Computed values

Within r2SCAN+rVV10 shifted to the HSE06 gap, orthorhombic Hg<sub>2</sub>InRbTe<sub>4</sub> [I222] is found to have a theoretical onset above band gap of 0.22 eV, an onset of direct absorption at 10 per μm of 2.57 eV, a direct absorption at 589 nm of 0.69 per μm and an efficiency of an ideal solar cell 0.5 μm thick by direct absorption of 17.3 %.
Within r²SCAN, Eu5Ge3 [I4/mcm] is found to have a states at the Fermi level of 0.96 per eV per atom.
Within r²SCAN, monoclinic AuBa<sub>3</sub>Rh [P2<sub>1</sub>/m] is found to have an interband ε2 (0.5 eV) of 40, an interband ε2 (0.75 eV) of 27, an interband ε2 (1 eV) of 14, an interband ε2 (1.25 eV) of 12, an interband ε2 (1.5 eV) of 12 and an interband ε2 (2 eV) of 13.
monoclinic IrNb<sub>2</sub>Te<sub>6</sub> [C2/m] was studied in r2SCAN+rVV10, where its plasma frequency equals 2.73 eV, its rms Fermi velocity equals 4.03 ×10⁵ m/s, its resistivity times mean free path equals 27.8 ×10⁻¹⁶ Ω m², its lowest plasma frequency equals 1.55 eV, its highest plasma frequency equals 3.94 eV and its resistivity times mean free path along best axis equals 13.8 ×10⁻¹⁶ Ω m².
Ca(H2PO4)2·H2O [P-1] was studied in r2SCAN+rVV10, where its elastic constant (C44) equals 23.8 GPa, its elastic constant (C55) equals 31.1 GPa, its elastic constant (C66) equals 23.2 GPa, its elastic constant (C14) equals -5.8 GPa, its elastic constant (C15) equals -1.7 GPa and its elastic constant (C16) equals 2.3 GPa.
Within r²SCAN, HfPd6Pt5 [Immm] is found to have a mean Bader basin volume (Hf) of 11.6 Å³, a mean Bader basin volume (Pd) of 14.7 Å³ and a mean Bader basin volume (Pt) of 17.0 Å³.
Within r²SCAN, orthorhombic NbZr [Pmmn] is found to have an energy of formation of 0.1 eV/atom.
orthorhombic BeCsGdS<sub>3</sub> [Cmcm] was studied in r2SCAN+rVV10, where its energy of formation equals -1.8 eV/atom.
monoclinic Pd<sub>2</sub>Pt<sub>3</sub>Sn<sub>2</sub> [C2/m] was studied in r²SCAN, where its field gradient Vzz (Pd) equals 5.02 ×10²¹ V/m², its field gradient's asymmetry (Pd) equals 0.17, its quadrupole coupling size (Pd) equals 80.1 MHz, its highest NQR line (Pd) equals 23.9 MHz, its field gradient Vzz (Sn) equals -8.00 ×10²¹ V/m² and its field gradient's asymmetry (Sn) equals 0.14.
Within r2SCAN+U shifted to the HSE06 gap, rhombohedral Fe<sub>2</sub>MgO<sub>6</sub>Pa [R3] is found to have a theoretical onset above band gap of 1.24 eV, an onset of direct absorption at 10 per μm of 3.14 eV, a direct absorption at 589 nm of 0.00 per μm and an efficiency of an ideal solar cell 0.5 μm thick by direct absorption of 1.4 %.
Within r²SCAN, tetragonal La<sub>10</sub>O<sub>3</sub>Sn<sub>4</sub> [I4/mmm] (remark: metallic, and in good metals electrons carry most of the heat) is found to have an electronic thermal conductivity by Wiedemann Franz at 300 K of 8.7 W/(m K), a bulk over shear modulus of 2.14, a longitudinal sound speed of 4.05 km/s, a transverse sound speed of 2.17 km/s, a mean sound speed of 2.42 km/s, a Debye temperature of 239 K and a minimum lattice thermal conductivity of 0.51 W/(m K).
cubic Au<sub>7</sub>V [Fm-3m] was studied in r²SCAN, where its field gradient Vzz (V) equals 0.00 ×10²¹ V/m².
Within r2SCAN+U, tetragonal AlFeO<sub>4</sub> [I4<sub>1</sub>md] is found to have a theoretical band gap of 0.0 eV.
Within r²SCAN, Ca2Pd2Sn [C2/c] is found to have a quadrupole coupling size (Pd) of 186 MHz, a highest NQR line (Pd) of 53.7 MHz, a field gradient Vzz (Sn) of -3.61 ×10²¹ V/m² and a field gradient's asymmetry (Sn) of 0.29.
Within r²SCAN, Cs2CuF8 [C2/m] is found to have an electron density of states mass of 4.7 m_e, an effective density of conduction states at 300 K of 2.5e+20 per cm³, a distance to the next conduction band of its spin of 2.13 eV, a distance to the conduction bottom of the other spin of 0.52 eV, a hole mass of 28 m_e and a hole density of states mass of 15 m_e.
tetragonal InMg<sub>2</sub>Rh<sub>2</sub>Sc<sub>5</sub> [P4/mbm] was studied in r²SCAN, where its interband ε2 (0.5 eV) equals 92, its interband ε2 (0.75 eV) equals 47, its interband ε2 (1 eV) equals 31, its interband ε2 (1.25 eV) equals 23, its interband ε2 (1.5 eV) equals 17 and its interband ε2 (2 eV) equals 15.
Within r²SCAN, monoclinic FeNi<sub>3</sub>Pd<sub>6</sub> [P2<sub>1</sub>/m] is found to have a mean Bader basin volume (Fe) of 10.7 Å³, a mean Bader basin volume (Ni) of 11.1 Å³ and a mean Bader basin volume (Pd) of 15.3 Å³.
rhombohedral Ag<sub>2</sub>In<sub>7</sub>La<sub>3</sub> [R-3m] was studied in r²SCAN, where its reflectance (450 nm) equals 59 %, its reflectance (550 nm) equals 60 %, its reflectance (633 nm) equals 61 % and its reflectance (650 nm) equals 61 %.
Within r²SCAN, rhombohedral Fe<sub>3</sub>GaN [R-3m] is found to have a reflectance (450 nm) of 44 %, a reflectance (550 nm) of 44 %, a reflectance (633 nm) of 48 % and a reflectance (650 nm) of 49 %.
Within r2SCAN+rVV10, triclinic C<sub>3</sub>H<sub>10</sub>Cl<sub>5</sub>Hg<sub>2</sub>N [P-1] is found to have a distance to the next valence band of 0.01 eV.
Within HSE06, monoclinic CuH<sub>2</sub>O<sub>6</sub>Se<sub>2</sub> [P2<sub>1</sub>/c] is found to have a theoretical band gap of 4.3 eV.
rhombohedral CaLa<sub>3</sub>Pd<sub>8</sub> [R3m] was studied in r²SCAN, where its colour CIELAB (L*) equals 76, its colour CIELAB (a*) equals 4, its colour CIELAB (b*) equals -1 and its colour CIELAB (C*) equals 5.
D019 Ir<sub>3</sub>Mo was studied in r²SCAN, where its mean Bader charge (Mo) equals 1.21 e and its mean Bader charge (Ir) equals -0.40 e.
Within r²SCAN, tetragonal Co<sub>2</sub>FeNi [P4/mmm] is found to have a mean Bader basin volume (Fe) of 10.4 Å³, a mean Bader basin volume (Co) of 11.0 Å³ and a mean Bader basin volume (Ni) of 11.4 Å³.